When Mo8Ni (I4/mmm) is calculated with GGA-PBEsol, the elastic tensor component C33 is 409.2 GPa, the elastic tensor component C44 is 86.48 GPa, the Voigt-Reuss-Hill Poisson ratio ν_VRH is 0.354, the speed of sound (longitudinal, polycrystalline) is 6.106 km s⁻¹, the shear sound speed (polycrystalline) is 2.903 km s⁻¹ and the θ_D from elastic constants is 395.4 K.

We ran r²SCAN on AsIn3N2 (I-4m2, tetragonal) and found that its elastic tensor component C33 is 111.8 GPa, its elastic tensor component C44 is 42.02 GPa, its Voigt-Reuss-Hill Poisson ratio ν_VRH is 0.353, its theoretical Vickers hardness (H_v, empirical model) is 4.948 GPa, its speed of sound (longitudinal, polycrystalline) is 4.730 km s⁻¹ and its shear sound speed (polycrystalline) is 2.255 km s⁻¹.

When TaGeSe2 (P63/mmc) is calculated with HSE, the elastic tensor component C33 is 191.4 GPa, the elastic tensor component C44 is 14.54 GPa, the Voigt-Reuss-Hill Poisson ratio ν_VRH is 0.290, the speed of sound (longitudinal, polycrystalline) is 3.908 km s⁻¹, the shear sound speed (polycrystalline) is 2.125 km s⁻¹ and the θ_D from elastic constants is 252.6 K.

When zirconium digermanide (ZrGe2) (P6222, hexagonal) is calculated with GGA-PBEsol, the elastic tensor component C33 is 327.9 GPa, the elastic tensor component C44 is 70.62 GPa, the Voigt-Reuss-Hill Poisson ratio ν_VRH is 0.204, the speed of sound (longitudinal, polycrystalline) is 5.768 km s⁻¹, the shear sound speed (polycrystalline) is 3.515 km s⁻¹ and the θ_D from elastic constants is 443.9 K.

We ran r²SCAN on Ru4PtGa5 (P4/mmm) and found that its elastic tensor component C33 is 330.6 GPa, its elastic tensor component C44 is 90.68 GPa, its Voigt-Reuss-Hill Poisson ratio ν_VRH is 0.331, its speed of sound (longitudinal, polycrystalline) is 5.355 km s⁻¹, its shear sound speed (polycrystalline) is 2.690 km s⁻¹ and its θ_D from elastic constants is 375.4 K.

We ran GGA-PBEsol on HfSc2Zn3 (P4/mmm, tetragonal) and found that its elastic tensor component C33 is 124.6 GPa, its elastic tensor component C44 is 78.78 GPa, its Voigt-Reuss-Hill Poisson ratio ν_VRH is 0.293, its speed of sound (longitudinal, polycrystalline) is 4.654 km s⁻¹, its shear sound speed (polycrystalline) is 2.517 km s⁻¹ and its θ_D from elastic constants is 320.8 K.

We ran GGA-PBEsol on AsCsKNa (P-3m1, trigonal) (on the lattice of CsKNaP) and found that its elastic tensor component C33 is 13.71 GPa, its elastic tensor component C44 is 10.72 GPa, its Voigt-Reuss-Hill Poisson ratio ν_VRH is 0.241, its speed of sound (longitudinal, polycrystalline) is 2.940 km s⁻¹, its shear sound speed (polycrystalline) is 1.717 km s⁻¹ and its θ_D from elastic constants is 175.2 K.

When As2AuBa2Li (P-6m2, hexagonal) is calculated with r²SCAN, the elastic tensor component C33 is 72.89 GPa, the elastic tensor component C44 is 29.08 GPa, the Voigt-Reuss-Hill Poisson ratio ν_VRH is 0.229, the speed of sound (longitudinal, polycrystalline) is 3.775 km s⁻¹, the shear sound speed (polycrystalline) is 2.240 km s⁻¹ and the θ_D from elastic constants is 244.2 K.

We ran r²SCAN on F6InSb (R-3, rhombohedral) and found that its elastic tensor component C33 is 53.56 GPa, its elastic tensor component C44 is 30.89 GPa, its speed of sound (longitudinal, polycrystalline) is 2.751 km s⁻¹, its shear sound speed (polycrystalline) is 1.786 km s⁻¹ and its θ_D from elastic constants is 231.7 K.

We ran GGA-PBEsol on AgNiSi2Zr (I-4m2, tetragonal) and found that its elastic tensor component C33 is 265.1 GPa, its elastic tensor component C44 is 74.67 GPa, its Voigt-Reuss-Hill Poisson ratio ν_VRH is 0.310, its speed of sound (longitudinal, polycrystalline) is 6.043 km s⁻¹, its shear sound speed (polycrystalline) is 3.168 km s⁻¹ and its θ_D from elastic constants is 428.3 K.

We ran r²SCAN on AlAs2Cu2Hf2Si (P-4m2, tetragonal) and found that its elastic tensor component C33 is 159.1 GPa, its elastic tensor component C44 is 76.50 GPa, its Voigt-Reuss-Hill Poisson ratio ν_VRH is 0.262, its speed of sound (longitudinal, polycrystalline) is 5.051 km s⁻¹, its shear sound speed (polycrystalline) is 2.868 km s⁻¹ and its θ_D from elastic constants is 375.9 K.

When ordered TiAuAl0.5In0.5 (P-4m2, tetragonal) is calculated with HSE, the elastic tensor component C33 is 179.6 GPa, the elastic tensor component C44 is 69.78 GPa, the Voigt-Reuss-Hill Poisson ratio ν_VRH is 0.308, the speed of sound (longitudinal, polycrystalline) is 4.744 km s⁻¹, the shear sound speed (polycrystalline) is 2.501 km s⁻¹ and the θ_D from elastic constants is 309.2 K.

We ran r²SCAN on CuNb4RuW2 (R-3m, rhombohedral) and found that its elastic tensor component C33 is 349.6 GPa, its elastic tensor component C44 is 79.66 GPa, its Voigt-Reuss-Hill Poisson ratio ν_VRH is 0.335, its speed of sound (longitudinal, polycrystalline) is 5.376 km s⁻¹, its shear sound speed (polycrystalline) is 2.678 km s⁻¹ and its θ_D from elastic constants is 353.5 K.

We ran r²SCAN on lutetium(III) fluoride (LuF3) (P63/m, hexagonal) and found that its elastic tensor component C33 is 197.1 GPa, its elastic tensor component C44 is 60.45 GPa, its Voigt-Reuss-Hill Poisson ratio ν_VRH is 0.282, its speed of sound (longitudinal, polycrystalline) is 4.333 km s⁻¹, its shear sound speed (polycrystalline) is 2.387 km s⁻¹ and its θ_D from elastic constants is 340.4 K.

We ran vdW-DF-cx on stannic sulfide (SnS2) (R-3m, rhombohedral) and found that its elastic tensor component C33 is 32.54 GPa, its elastic tensor component C44 is 12.31 GPa and its Voigt-Reuss-Hill Poisson ratio ν_VRH is 0.230.

When ZnLi2SiTe4 (I-42m) is calculated with GGA-PBEsol, the elastic tensor component C33 is 42.35 GPa, the elastic tensor component C44 is 8.73 GPa, the Voigt-Reuss-Hill Poisson ratio ν_VRH is 0.343, the speed of sound (longitudinal, polycrystalline) is 3.223 km s⁻¹, the shear sound speed (polycrystalline) is 1.575 km s⁻¹ and the θ_D from elastic constants is 172.9 K.

We ran AM05 on ordered Mg0.25Cd0.5Zn0.25Se (P-42m, tetragonal) and found that its elastic tensor component C33 is 64.44 GPa, its elastic tensor component C44 is 23.62 GPa, its Voigt-Reuss-Hill Poisson ratio ν_VRH is 0.360, its speed of sound (longitudinal, polycrystalline) is 3.849 km s⁻¹, its shear sound speed (polycrystalline) is 1.800 km s⁻¹ and its θ_D from elastic constants is 202.9 K.

When ordered Mg0.5Cd0.5Se (P4/mmm, tetragonal) is calculated with HISS, the elastic tensor component C33 is 124.5 GPa, the elastic tensor component C44 is 39.35 GPa, the Voigt-Reuss-Hill Poisson ratio ν_VRH is 0.266, the speed of sound (longitudinal, polycrystalline) is 4.698 km s⁻¹, the shear sound speed (polycrystalline) is 2.654 km s⁻¹ and the θ_D from elastic constants is 315.0 K.

We ran r2SCAN+D3(BJ) on calcium astatide (CaAt2) (P-3m1, trigonal) and found that its elastic tensor component C33 is 18.62 GPa, its elastic tensor component C44 is 5.27 GPa and its Voigt-Reuss-Hill Poisson ratio ν_VRH is 0.266.

We ran GGA-PBEsol on ordered TiTa0.5Nb0.5CuAl5 (I4/mmm, tetragonal) and found that its elastic tensor component C33 is 193.8 GPa, its elastic tensor component C44 is 78.92 GPa, its Voigt-Reuss-Hill Poisson ratio ν_VRH is 0.249, its speed of sound (longitudinal, polycrystalline) is 6.495 km s⁻¹, its shear sound speed (polycrystalline) is 3.754 km s⁻¹ and its θ_D from elastic constants is 499.5 K.

When copper(I) perrhenate (CuReO4) (I41cd, tetragonal) is calculated with r²SCAN, the elastic tensor component C33 is 56.64 GPa, the elastic tensor component C44 is 12.86 GPa, the Voigt-Reuss-Hill Poisson ratio ν_VRH is 0.391, the speed of sound (longitudinal, polycrystalline) is 3.183 km s⁻¹, the shear sound speed (polycrystalline) is 1.348 km s⁻¹ and the θ_D from elastic constants is 184.5 K.

When B2MgNi2 (I4/mmm, tetragonal) is calculated with r²SCAN, the elastic tensor component C33 is 334.1 GPa, the elastic tensor component C44 is 99.89 GPa, the Voigt-Reuss-Hill Poisson ratio ν_VRH is 0.293, the speed of sound (longitudinal, polycrystalline) is 7.593 km s⁻¹, the shear sound speed (polycrystalline) is 4.111 km s⁻¹ and the θ_D from elastic constants is 638.6 K.

When C6Si5Sn (P-4m2, tetragonal) is calculated with GGA-PBEsol, the elastic tensor component C33 is 346.7 GPa, the elastic tensor component C44 is 199.4 GPa, the Voigt-Reuss-Hill Poisson ratio ν_VRH is 0.190, the theoretical Vickers hardness (H_v, empirical model) is 24.08 GPa, the speed of sound (longitudinal, polycrystalline) is 10.08 km s⁻¹ and the shear sound speed (polycrystalline) is 6.233 km s⁻¹.

We ran r²SCAN on La2MnNi3Si4 (P-4m2, tetragonal) (on the lattice of La2Ni3MnGe4) and found that its elastic tensor component C33 is 138.8 GPa, its elastic tensor component C44 is 74.30 GPa, its highest spin moment of any atom is 3.739 Bohr magnetons, its Voigt-Reuss-Hill Poisson ratio ν_VRH is 0.239, its speed of sound (longitudinal, polycrystalline) is 5.248 km s⁻¹ and its shear sound speed (polycrystalline) is 3.074 km s⁻¹.